[PBE] GaPt2Y in P6_3/mmc, no. 194: magnetic moment = 0.0 μB/atom
[r²SCAN] CoPt4Se12Sn in C2/m, no. 12: cell volume per atom = 23 Å^3/atom
[r2SCAN+rVV10] BiHSr2 in P4/mmm, no. 123: cell volume per atom = 31 Å^3/atom
[r2SCAN+rVV10] Cl4Cs4SeSn in C2/m, no. 12: theoretical density = 3.99 g/cm3, formation energy with respect to competing phases = 93 meV atom⁻¹, E_coh = 3.33 eV/atom
[r2SCAN+U] NaFePO4 in Cmcm: calculated E_g^dir = 3.40 eV
[r²SCAN] La3Gd5Mg4Ni6 in Cm: largest local moment = 7.17 μ_B, magnitude of the spin polarization at the Fermi level = 0.0 %
[PBE] CsAu in P63/mmc: calculated E_g^dir = 2.31 eV
[r2SCAN+U] LiCr2F6 in P42nm: formation energy with respect to competing phases = 14 meV atom⁻¹
[r²SCAN] Li2NaP in P6_3/mmc, no. 194: cell volume per atom = 18 Å^3/atom
[r²SCAN] Ni2VAl in Fm-3m: magnetic moment = 0.0 μB/atom
[r²SCAN] K3LuF6 in Fm-3m: magnetic moment = 0.0 μB/atom
[r²SCAN] Co2MgS4 in Fd-3m, no. 227: theoretical density = 3.87 g/cm3, formation energy with respect to competing phases = 71 meV atom⁻¹, E_coh = 4.06 eV/atom
[r²SCAN] Sr3Mn2Ni4As6 in I4/mmm: cell volume per atom = 19 Å^3/atom
[HSE06] CuLaS2 in Pa-3, no. 205: calculated E_g^dir = 2.86 eV
[r2SCAN+D3] ordered CdTe0.6Se0.4 in R3m, no. 160: cell volume per atom = 32 Å^3/atom
[r²SCAN] MnCoB in Pmma: largest local moment = 2.95 μ_B, magnetization = 1.65 T, magnitude of the spin polarization at the Fermi level = 37 %, energy of the lowest non-ferromagnetic order relative to the ferromagnetic state = 65 meV per magnetic atom